{"compound": "hafnon (hafnium orthosilicate)", "system": "aluminum–titanium defect pair (AlSi–TiHf), minimum-energy configuration at every charge state", "method": "HSE06 hybrid DFT", "remark": "not checked against measurements", "transition level above valence band (+1/0) [eV]": 0.31, "pressure coefficient of the transition level's height above the valence band (+1/0) [meV/GPa]": -2, "pressure coefficient of the transition level's depth below the conduction band (+1/0) [meV/GPa]": 27}
{"compound": "zinc-blende gallium(III) arsenide", "system": "sulfur–vacancy defect pair (SAs–VAs), total spin moment of 0 μB in the +2 charge state and 1 μB in the +1 charge state", "method": "DD-r²SCAN", "remark": "one charge is never the lowest (negative U); the pair isn't bound at some charges", "transition level above valence band (+2/+1) [eV]": 0.51, "transition level below conduction band (+2/+1) [eV]": 0.83}
{"compound": "zinc-blende aluminum arsenide", "space_group": "F-43m", "system": "chromium incorporated on the aluminum sublattice (CrAl), minimum-energy configuration at every charge state", "method": "HSE06 hybrid DFT", "remark": "not checked against measurements", "transition level above valence band (0/-1) [eV]": 0.99, "pressure coefficient of the transition level's height above the valence band (0/-1) [meV/GPa]": 22, "pressure coefficient of the transition level's depth below the conduction band (0/-1) [meV/GPa]": -43}
{"compound": "rhombohedral LaAlO3", "space_group": "R-3c", "system": "interstitial Zn", "method": "r²SCAN with HSE06 band edges", "remark": "a lower state may be missing; r2SCAN misplaces the host's 4f levels; a charge may not be stable; the host's gap may be too narrow", "transition level above valence band (+1/0) [eV]": 4.79, "transition level below conduction band (+1/0) [eV]": 0.53, "transition level above valence band (0/-1) [eV]": 4.96, "transition level below conduction band (0/-1) [eV]": 0.36}
{"compound": "monoclinic HfO2", "space_group": "P21/c", "system": "Mg on Hf's site next to Ti on Hf's site, net spin 1 μB at charge -1 and 0 μB at charge -2", "method": "DD-r²SCAN", "remark": "one charge is never the lowest (negative U)", "transition level above valence band (-1/-2) [eV]": 1.54, "transition level below conduction band (-1/-2) [eV]": 5.04}
{"compound": "Ti on S's site in free-standing monolayer 1T-HfS2", "method": "rev-vdW-DF2", "remark": "the same atoms are lower as another defect; its spin or shape changed in this method; such values missed their lab check", "transition level above valence band (0/-1) [eV]": 1.31, "transition level below conduction band (0/-1) [eV]": -0.09, "transition level relative to the vacuum level (0/-1) [eV]": -5.21}
{"compound": "β-Si3N4", "space_group": "P63/m", "system": "C on Si's site next to Ti on Si's site, in its lowest form at each charge", "method": "DD-r²SCAN", "remark": "its two charges lie on unlike sites or axes; not checked against measurements", "transition level above valence band (0/-1) [eV]": 3.79, "pressure coefficient of the transition level's height above the valence band (0/-1) [meV/GPa]": 45, "pressure coefficient of the transition level's depth below the conduction band (0/-1) [meV/GPa]": -31}
{"compound": "Al7BN8", "space_group": "Cm", "system": "Au on Al's site, an ordered alloy, on the 4b site with 4 N neighbours at a mean 1.90 Å", "method": "HSE06 hybrid DFT", "remark": "spin-orbit coupling matters here, and is left out; less sure for a partly filled d or f shell; the host's gap may be too narrow", "transition level above valence band (+1/0) [eV]": 1.38, "transition level below conduction band (+1/0) [eV]": 3.66}